Task: estimate the MACE-MPA-0 (machine-learned potential) result for intermetallic Sc₂Co₄MgZn (Amm2, No. 38).
Answer: E_form -0.1 eV per atom

Q: What does r2SCAN give for substitutional Pt on the Ge site (PtGe) in β-molybdenum digermanide (I4/mmm, No. 139) (1 in every 18 substituted)?
A: The energy of substitution is 1.3 eV.